DFT results

Compound  Symmetry  Method  Remark  Result
SrTiO3(100) [Pm-3m] on HfO2(001) [P42/nmc]  -  r2SCAN+rVV10 with HSE06 band edges  -  valence band offset of SrTiO3 with respect to HfO2 1.03 eV; conduction band offset of SrTiO3 with respect to HfO2 -1.94 eV
CaSnO3(010) [Pnma] on TiO2(112) [I41/amd]  -  r2SCAN+rVV10 with HSE06 band edges  -  valence band offset of CaSnO3 with respect to TiO2 0.515 eV; conduction band offset of CaSnO3 with respect to TiO2 1.13 eV
B solute in Cu at 400 K  -  r²SCAN  -  grain boundary segregation free energy -1.52 eV; GB segregation energy at the energetically preferred site -1.69 eV; solute misfit volume 10.3 Å3
P42/mnm MgF2(101) on P63/m Ca5P3O12F(10-11)  -  r2SCAN+rVV10  -  work per unit area to separate the interface into two free surfaces 0.671 J m⁻²; closest atomic contact across the interface 2.01 angstrom; dipole-induced potential shift at the interface 1.07 eV
film of Lu(10-10) [P63/mmc] on ZnS(100) [F-43m]  -  r2SCAN+rVV10 with HSE06 band edges  this method failed a lab check: a barrier's change between two metals on one substrate  ΦBn 1.39 eV; ΦBp 2.02 eV
Sr2Ta2O7(010) [Cmcm]/BaSrTi2O6(100) [I4mm] [perovskite (110)]  -  r2SCAN+rVV10  -  work per unit area to separate the interface into two free surfaces 0.949 J m⁻²; closest atomic contact across the interface 2.40 angstrom; dipole-induced potential shift at the interface -0.848 eV
LaRhO3(110) [Pnma] on WSe2(0001) [P63/mmc]  -  r2SCAN+rVV10 with HSE06 band edges  -  valence band offset of LaRhO3 with respect to WSe2 0.130 eV; conduction band offset of LaRhO3 with respect to WSe2 0.860 eV
KCl(100) [Fm-3m] on ZnTe(110) [F-43m], coincidence cell 2  -  r2SCAN+rVV10 with HSE06 band edges  -  valence band offset of KCl with respect to ZnTe -2.94 eV; conduction band offset of KCl with respect to ZnTe 1.62 eV
Ni3Sn4(100) [C2/m]/CaSb2O6(10-12) [P-31m]  -  r2SCAN+rVV10  -  closest atomic contact across the interface 1.89 angstrom; dipole-induced potential shift at the interface -0.355 eV
AuGa2 contact to CdTe(110)  -  r²SCAN  -  interface energy 0.494 J m⁻²
Na(100) [Im-3m]/Zr3Te(110) [I-4], coincidence cell 2  -  r2SCAN+rVV10  -  work per unit area to separate the interface into two free surfaces 1.09 J m⁻²; closest atomic contact across the interface 3.12 angstrom; contact potential difference Φ(Na) − Φ(Zr3Te) -0.909 eV
Pd2Si(11-21) [P-62m]/Ru(0001) [P63/mmc]  -  r2SCAN+rVV10  -  work per unit area to separate the interface into two free surfaces 4.12 J m⁻²; closest atomic contact across the interface 2.38 angstrom; contact potential difference Φ(Pd2Si) − Φ(Ru) -0.0481 eV
Ir(111) [Fm-3m]/TmMg(111) [Pm-3m]  -  r2SCAN+rVV10  -  work per unit area to separate the interface into two free surfaces 4.69 J m⁻²; closest atomic contact across the interface 2.68 angstrom; contact potential difference Φ(Ir) − Φ(TmMg) 2.75 eV
TaSe3(001) [P21/m]/Cu(100) [Fm-3m], coincidence cell 3  -  r2SCAN+rVV10  -  work per unit area to separate the interface into two free surfaces 1.47 J m⁻²; closest atomic contact across the interface 2.35 angstrom; contact potential difference Φ(TaSe3) − Φ(Cu) 0.958 eV
Al3Sc9O2  P-3m1  r²SCAN  -  bulk modulus 91 GPa
ML WSSe (Se side down) in contact with NbSe2  -  r2SCAN+rVV10  -  Wad (unrelaxed) 0.311 J m⁻²; equilibrium interlayer distance deq 3.44 angstrom; contact work function 5.75 eV; E_vac(with sheet) − E_vac(without sheet) 0.200 eV